DFT results

Task: estimate the PET-OMat-S (machine-learned potential) result for IrCoZnGa [F-43m].
Answer: G_VRH 74.68 GPa, VRH-averaged elastic modulus E 197.6 GPa, elastic stiffness c11 254.6 GPa, elastic stiffness c12 151.7 GPa, elastic stiffness c44 95.85 GPa and Poisson's ratio (Hill) 0.323

Q: What does DFT (PBEsol) give for Hg3Zn4Te7 [Cm]?
A: The G_VRH is 19.14 GPa, the VRH-averaged elastic modulus E is 50.47 GPa, the Poisson's ratio (Hill) is 0.319, the longitudinal sound velocity v_l (polycrystalline) is 3.245 km s⁻¹ and the transverse sound velocity v_t of the polycrystalline aggregate is 1.674 km s⁻¹.

Q: What does PET-OMAD-S (machine-learned potential) give for ordered ReAl0.5Ga0.5Si [I-4m2]?
A: The G_VRH is 145.2 GPa, the VRH-averaged elastic modulus E is 351.4 GPa, the max. Γ phonon freq. (computed cell) is 465.8 cm^-1, the energy per atom referenced to the P4mm atomic arrangement is 5.450 meV atom⁻¹, the Poisson's ratio (Hill) is 0.210 and the longitudinal sound velocity v_l (polycrystalline) is 6.058 km s⁻¹.

Q: What does PET-OMat-S (machine-learned potential) give for CoNi5Si6 [Pmm2]?
A: The G_VRH is 71.70 GPa, the VRH-averaged elastic modulus E is 190.2 GPa, the Poisson's ratio (Hill) is 0.326, the longitudinal sound velocity v_l (polycrystalline) is 6.665 km s⁻¹, the transverse sound velocity v_t of the polycrystalline aggregate is 3.385 km s⁻¹ and the Debye temperature from elastic wave velocities is 500.1 K.

Q: What does PET-MAD-S 1.6 (machine-learned potential) give for Y5SeP4 [R-3m]?
A: The G_VRH is 50.99 GPa, the VRH-averaged elastic modulus E is 124.6 GPa, the elastic stiffness c11 is 141.3 GPa, the elastic stiffness c12 is 34.45 GPa, the elastic stiffness c13 is 49.47 GPa and the elastic stiffness c33 is 121.6 GPa.

Q: What does PET-OMat-S (machine-learned potential) give for Co2Ti3Al3 [P4/mmm]?
A: The G_VRH is 65.27 GPa, the VRH-averaged elastic modulus E is 166.9 GPa, the Poisson's ratio (Hill) is 0.279, the longitudinal sound velocity v_l (polycrystalline) is 6.554 km s⁻¹, the transverse sound velocity v_t of the polycrystalline aggregate is 3.630 km s⁻¹ and the Debye temperature from elastic wave velocities is 495.5 K.

Q: What does EAM (force field) give for FeCoNi4 [C2/m]?
A: The G_VRH is 70.97 GPa, the VRH-averaged elastic modulus E is 186.5 GPa, the Poisson's ratio (Hill) is 0.314, the longitudinal sound velocity v_l (polycrystalline) is 5.466 km s⁻¹, the transverse sound velocity v_t of the polycrystalline aggregate is 2.847 km s⁻¹ and the Debye temperature from elastic wave velocities is 425.8 K.

Q: What does PET-OMat-S (machine-learned potential) give for Co2NiAg [P21/m]?
A: The G_VRH is 58.64 GPa, the VRH-averaged elastic modulus E is 155.7 GPa, the Poisson's ratio (Hill) is 0.328, the longitudinal sound velocity v_l (polycrystalline) is 4.947 km s⁻¹, the transverse sound velocity v_t of the polycrystalline aggregate is 2.504 km s⁻¹ and the Debye temperature from elastic wave velocities is 358.9 K.

Q: What does PET-OMAD-S (machine-learned potential) give for Zr4CdC3 [P63/mmc]?
A: The G_VRH is 69.59 GPa, the VRH-averaged elastic modulus E is 176.3 GPa, the elastic stiffness c11 is 266.4 GPa, the elastic stiffness c12 is 82.96 GPa, the elastic stiffness c13 is 65.27 GPa and the elastic stiffness c33 is 193.2 GPa.

Q: What does PET-MAD-S 1.6 (machine-learned potential) give for AlB3N2P2 [Pmm2]?
A: The G_VRH is 69.58 GPa, the VRH-averaged elastic modulus E is 178.4 GPa, the Poisson's ratio (Hill) is 0.282, the longitudinal sound velocity v_l (polycrystalline) is 9.311 km s⁻¹, the transverse sound velocity v_t of the polycrystalline aggregate is 5.128 km s⁻¹ and the Debye temperature from elastic wave velocities is 749.2 K.

Task: estimate the PET-OMat-S (machine-learned potential) result for LaLu3As4 [Cmmm].
Answer: G_VRH 47.28 GPa, VRH-averaged elastic modulus E 117.7 GPa, Poisson's ratio (Hill) 0.244, longitudinal sound velocity v_l (polycrystalline) 4.165 km s⁻¹, transverse sound velocity v_t of the polycrystalline aggregate 2.423 km s⁻¹ and Debye temperature from elastic wave velocities 274.3 K

Q: What does MACE-MPA-0 (machine-learned potential) give for Ag3Co5 [Pmm2]?
A: The G_VRH is 32.42 GPa, the VRH-averaged elastic modulus E is 89.94 GPa, the Poisson's ratio (Hill) is 0.387, the longitudinal sound velocity v_l (polycrystalline) is 4.335 km s⁻¹, the transverse sound velocity v_t of the polycrystalline aggregate is 1.861 km s⁻¹ and the Debye temperature from elastic wave velocities is 261.6 K.

Task: estimate the PET-OMat-S (machine-learned potential) result for Hf2CoRh [P4/mmm].
Answer: G_VRH 46.31 GPa, VRH-averaged elastic modulus E 126.9 GPa, elastic stiffness c11 205.1 GPa, elastic stiffness c12 127.0 GPa, elastic stiffness c13 142.0 GPa and elastic stiffness c33 237.2 GPa

Q: What does PET-OMAD-S (machine-learned potential) give for Ta2MoO8 [Cmmm]?
A: The G_VRH is 73.56 GPa, the VRH-averaged elastic modulus E is 198.7 GPa, the Poisson's ratio (Hill) is 0.350, the longitudinal sound velocity v_l (polycrystalline) is 7.041 km s⁻¹, the transverse sound velocity v_t of the polycrystalline aggregate is 3.381 km s⁻¹ and the Debye temperature from elastic wave velocities is 472.5 K.

Q: What does rev-vdW-DF2 give for SeOCl2 [P21/m] (remark: doubtful: it relaxed to a cell whose proportions differ from the given one's by over 8%)?
A: The G_VRH is 7.25 GPa, the VRH-averaged elastic modulus E is 17.64 GPa and the Poisson's ratio (Hill) is 0.217.

Task: estimate the SevenNet-l3i5 (machine-learned potential) result for ScZrNi4Al2 [P-6m2].
Answer: G_VRH 46.72 GPa, VRH-averaged elastic modulus E 126.5 GPa, elastic stiffness c11 213.0 GPa, elastic stiffness c12 121.9 GPa, elastic stiffness c13 105.3 GPa and elastic stiffness c33 206.6 GPa

Task: estimate the DFT (r2SCAN) result for CsAlS2 [C2/c] (on the lattice of CsAlSe2).
Answer: G_VRH 6.28 GPa, VRH-averaged elastic modulus E 15.51 GPa, Poisson's ratio (Hill) 0.235, longitudinal sound velocity v_l (polycrystalline) 2.604 km s⁻¹ and transverse sound velocity v_t of the polycrystalline aggregate 1.533 km s⁻¹

Task: estimate the MEAM (force field) result for Co3Pt [I4/mmm].
Answer: G_VRH 79.08 GPa, VRH-averaged elastic modulus E 211.0 GPa, elastic stiffness c11 292.1 GPa, elastic stiffness c12 179.5 GPa, elastic stiffness c13 172.4 GPa and elastic stiffness c33 278.2 GPa

Task: estimate the PET-OMAD-S (machine-learned potential) result for Hf2Ta3Al6 [Cmmm].
Answer: G_VRH 72.02 GPa, VRH-averaged elastic modulus E 183.8 GPa, Poisson's ratio (Hill) 0.276, longitudinal sound velocity v_l (polycrystalline) 4.958 km s⁻¹, transverse sound velocity v_t of the polycrystalline aggregate 2.757 km s⁻¹ and Debye temperature from elastic wave velocities 356.1 K

Task: estimate the PET-OMat-S (machine-learned potential) result for ordered Ti2Ga0.5Al0.5N [P-6m2].
Answer: G_VRH 104.6 GPa, VRH-averaged elastic modulus E 253.4 GPa, elastic stiffness c11 270.6 GPa, elastic stiffness c12 70.76 GPa, elastic stiffness c13 88.90 GPa and elastic stiffness c33 276.7 GPa

Task: estimate the vdW-DF3-opt2 result for calcium orthostannate (Ca2SnO4) [I4/mmm] (at 16 GPa).
Answer: G_VRH 84.34 GPa, VRH-averaged elastic modulus E 221.3 GPa, elastic stiffness c11 370.9 GPa, elastic stiffness c12 81.26 GPa and elastic stiffness c13 125.3 GPa

Q: What does PET-OMat-S (machine-learned potential) give for YRu2Zn3 [P6/mmm]?
A: The G_VRH is 40.58 GPa, the VRH-averaged elastic modulus E is 109.4 GPa, the elastic stiffness c11 is 149.8 GPa, the elastic stiffness c12 is 102.5 GPa, the elastic stiffness c13 is 90.06 GPa and the elastic stiffness c33 is 231.7 GPa.

Q: What does PET-OMat-S (machine-learned potential) give for MnVO4 [Cmmm]?
A: The G_VRH is 92.66 GPa, the VRH-averaged elastic modulus E is 241.3 GPa, the Poisson's ratio (Hill) is 0.302, the longitudinal sound velocity v_l (polycrystalline) is 8.351 km s⁻¹, the transverse sound velocity v_t of the polycrystalline aggregate is 4.448 km s⁻¹ and the Debye temperature from elastic wave velocities is 685.9 K.

Q: What does PET-OMat-S+D3(BJ) (machine-learned potential) give for Cd5MgS5Se [Cm]?
A: The G_VRH is 15.91 GPa, the VRH-averaged elastic modulus E is 43.67 GPa, the Poisson's ratio (Hill) is 0.372, the longitudinal sound velocity v_l (polycrystalline) is 4.156 km s⁻¹, the transverse sound velocity v_t of the polycrystalline aggregate is 1.876 km s⁻¹ and the Debye temperature from elastic wave velocities is 214.6 K.